First-principles data

Q: What does DFT (r2SCAN) give for V2Hf2CN3 in Pmm2 (remark: doubtful: two programs disagree under PBEsol)?
A: The maximum local spin moment is 1.671 μB.

Task: estimate the hybrid DFT (HSE06) result for Zn2Cd3Se2Te3 in Imm2 ((010) plane strained biaxially by +2%).
Answer: calculated smallest direct gap 1.303 eV, ΔE vs. the undeformed cell 5.980 meV atom⁻¹ and average of the two in-plane principal stresses (tension taken as positive) 1.577 GPa

Q: What does hybrid DFT (HSE06) give for the cadmium zinc selenide CdZn2Se3 in P3m1 (P = 1.5 GPa)?
A: The calculated E_gap is 1.86 eV.

Q: What does DFT (r2SCAN) give for vacancy-ordered double perovskite cesium hexabromozirconate in Fm-3m (remark: doubtful)?
A: The harmonic mean of the directional hole effective masses is 1.389 m_e.

Q: What does MACE-MPA-0 (machine-learned potential) give for the scandium gallium oxide Sc3GaO in P63/mmc?
A: The lowest Γ-point phonon frequency excluding acoustic modes (imaginary reported as negative) is 53.38 cm⁻¹.

Task: estimate the DFT (PBEsol) result for ScPtNiZn intermetallic in I-4m2.
Answer: lowest Γ-point phonon frequency excluding acoustic modes (imaginary reported as negative) 135.8 cm⁻¹

Q: What does hybrid DFT (HSE06) give for Mg2ZnO3 in Immm (+2.4% shear strain between [010] and [100])?
A: The calculated E_gap is 4.72 eV.

Task: estimate the optB88-vdW result for NiAgGaAl intermetallic in F-43m.
Answer: V/N 14.5 Å^3/atom